| Compound | Case | Functional | Remark | Thermodynamic threshold (T = 0 K) [eV] |
|---|---|---|---|---|
| gas-phase dissociative electron attachment e⁻ + GeMe3(StBu) → GeMe2(StBu)⁻ + CH3 | - | ωB97M-V//ωB97X-D3(BJ) | not checked against measurements | 1.47 |
| the gas-phase dissociative electron attachment e⁻ + MeC≡CMe → CH3CCCH2⁻ + H | parent molecule: 2-butyne | CCSD(T)//ωB97X-D3(BJ) | not checked against measurements | 3.19 |
| gas-phase dissociative electron attachment e⁻ + AlCl2(OtBu) → AlCl(OtBu)⁻ + Cl | - | B2GP-PLYP-D3(BJ)//ωB97X-D3(BJ) | not checked against measurements | 3.14 |
| dissociative attachment of a free electron to SiFI₂ (gas phase, products SiI₂⁻ and F) | - | ωB97M-V//ωB97X-D3(BJ) | not checked against measurements | 2.89 |
| dissociative attachment of a free electron to FeOCl (gas phase, products FeCl⁻ and O) | - | PBE0-D3(BJ)//ωB97X-D3(BJ) | not checked against measurements; a ground state's spin is unsure | 2.92 |
| the gas-phase dissociative electron attachment e⁻ + SeH(NCO) → SeH + NCO⁻ | - | B2GP-PLYP-D3(BJ)//ωB97X-D3(BJ) | not checked against measurements | -1.05 |
| gas-phase dissociative electron attachment e⁻ + Ir(acac)(C2H4) → Ir(C2H4) + acac⁻ | acac: acetylacetonato | ωB97M-V//ωB97X-D3(BJ) | not checked against measurements | 0.95 |
| electron-induced dipolar dissociation of gaseous AsOF₃ into O⁻ and AsF₃⁺ | - | r2SCAN-D4//ωB97X-D3(BJ) | not checked against measurements | 13.49 |
| dissociative ionization of gaseous OsO₃F into OsO₃ + F⁺ + 2 e⁻ by electron impact | - | PBE0-D3(BJ)//ωB97X-D3(BJ) | not checked against measurements | 20.20 |
| the gas-phase ion-pair formation e⁻ + Zr(SH)2 → Zr(SH)⁺ + SH⁻ + e⁻ | - | CCSD(T)//ωB97X-D3(BJ) | not checked against measurements; a ground state's spin is unsure | 8.26 |
| gas-phase dissociative electron attachment e⁻ + BMe2(NCO) → BMe2 + NCO⁻ | - | PBE0-D3(BJ)//ωB97X-D3(BJ) | not checked against measurements | 2.38 |
| the gas-phase dissociative electron attachment e⁻ + iPr-fmd → (CH3)2CHNCH + NiPr⁻ | parent molecule: the neutral radical of the N,N'-diisopropylformamidinato ligand | CCSD(T)//ωB97X-D3(BJ) | not checked against measurements | 3.32 |
| reaction Hf(O)H₂(g) + e⁻ → Hf(O)H⁺(g, rearranged) + H⁻(g) + e⁻ | - | B2GP-PLYP-D3(BJ)//ωB97X-D3(BJ) | not checked against measurements | 9.88 |
| SiHFCl⁺ formation from gas-phase SiHFClBr (e⁻ + SiHFClBr → SiHFCl⁺ + Br + 2e⁻) | - | CCSD(T)//ωB97X-D3(BJ) | not checked against measurements | 12.10 |
| the gas-phase dissociative ionization e⁻ + As(SiH3)3 → As(SiH3)2 + SiH3⁺ + 2 e⁻ | - | CCSD(T)//ωB97X-D3(BJ) | not checked against measurements | 10.94 |
| CO⁺ + Mo(CO)₃(PF₃) + 2e⁻ fragmentation channel of gas-phase Mo(CO)₄(PF₃) under electron impact | - | ωB97M-V//ωB97X-D3(BJ) | not checked against measurements | 15.76 |
| electron-induced dipolar dissociation of gaseous AsClBr into Cl⁻ and AsBr⁺ | - | PBE0-D3(BJ)//ωB97X-D3(BJ) | not checked against measurements | 8.44 |
| electron-induced dipolar dissociation of gaseous IrO₂I₂ into I⁻ and IrO₂I⁺ | - | CCSD(T)//ωB97X-D3(BJ) | not checked against measurements; some of this molecule's thresholds have a large triples correction | 7.03 |
| dissociative ionization of gaseous SbH₂Br into SbHBr + H⁺ + 2 e⁻ by electron impact | - | B2GP-PLYP-D3(BJ)//ωB97X-D3(BJ) | not checked against measurements | 16.17 |
| gas-phase dissociative ionization e⁻ + Se(NEtMe)(OH) → Se(NEtMe)⁺ + OH + 2 e⁻ | - | B2GP-PLYP-D3(BJ)//ωB97X-D3(BJ) | not checked against measurements | 10.03 |
| dissociative attachment of a free electron to MnF₃ (gas phase, products MnF₂⁻ and F) | - | PBE0-D3(BJ)//ωB97X-D3(BJ) | not checked against measurements | 2.12 |
| gas-phase DEA channel ZrO(OH) + e⁻ → ZrO + OH⁻ | - | ωB97M-V//ωB97X-D3(BJ) | not checked against measurements; a ground state's spin is unsure; spin-contaminated | 3.40 |
| Mo(C₄H₆)⁻ formation from gaseous Mo(C₄H₆)(CO) by electron-induced dipolar dissociation with loss of CO⁺ | ligand: butadiene | PBE0-D3(BJ)//ωB97X-D3(BJ) | not checked against measurements; a ground state's spin is unsure | 15.56 |
| gas-phase ion-pair formation e⁻ + W(SiMe3)F5 → WF5⁻ + SiMe3⁺ + e⁻ | - | ωB97M-V//ωB97X-D3(BJ) | not checked against measurements | 5.67 |